Within r2SCAN, GdSn2 (Cmcm, no. 63) is found to have a mean Bader basin volume V_Bader of Gd of 19.5 Å^3 and a mean Bader basin volume V_Bader of Sn of 30.5 Å^3.